DFT results

We ran DD-r2SCANH with spin-orbit coupling on spinel MgY₂Se₄ and found that its theoretical electronic band gap is 2.64 eV.
We ran r2SCAN+rVV10 on MgY₃N in Cmcm and found that its average volume per atom is 23.5 Å3/atom.
We ran rev-vdW-DF2 on YSbTe in P4/nmm and found that its average volume per atom is 27.9 Å3/atom.
We ran scattering in proportion to the density of states in r2SCAN with spin-orbit coupling on BaLiP in P6̄m2 and found that its Seebeck coefficient at 600 K and an electron concentration of 10²⁰ cm⁻³ with a scattering rate proportional to the density of states is -48 μV/K and its Seebeck coefficient α at 600 K for 10²⁰ cm⁻³ hole doping with relaxation time τ ∝ 1/DOS is 82 μV/K.
We ran HSE06 on Cs2SrTa2O7 in C2/c and found that its theoretical smallest direct band-gap energy E_g,dir is 5.67 eV.
When Bi₂Pb₃O₃ in P2₁/m is calculated with r2SCAN+rVV10, the heat of formation is -0.88 eV atom⁻¹.
When Pt₂MgNa in P4/mmm is calculated with PBEsol, the ρ_el-ph (T = 300 K, lowest-resistivity direction) is 3.19 μΩ·cm, the resistivity anisotropy ρ_max/ρ_min is 2.07, the resistivity due to phonon scattering at 77 K, calculated with Ziman's formula is 0.80 μΩ·cm, the temperature coefficient of the phonon-limited resistivity at 300 K is 0.35 % per K, the electron mean free time in the Drude model at 300 K is 24.8 fs and the plasma frequency (PBEsol) is 7.15 eV.
We ran r2SCAN with independent particles and HSE06's gap, where absorption reaches 1 per μm on MoNbAgO₆ in P4̄2₁m (gap: HSE06, wavelength: 589, thickness: 500) and found that its photon energy at α = 1 × 10⁴ cm⁻¹ is 3.58 eV.
We ran PET-OMAD on AlMoNb₂ in Fm3̄m and found that its (∂P/∂T)_V at 300 K (MLIP) is 4.61 MPa/K.
We ran r2SCAN+rVV10 on ScGeS₃ in R3̄ and found that its net magnetization is 0.00 μB/atom.
When HgSr₂As₂ in Pmmn is calculated with r2SCAN+rVV10 with independent particles and HSE06's gap, the absorption coefficient at 1310 nm is 1.86 per μm.
When vacancy-ordered double perovskite rubidium hexabromostannate(IV) is calculated with r2SCAN, the heat of formation is -1.40 eV atom⁻¹.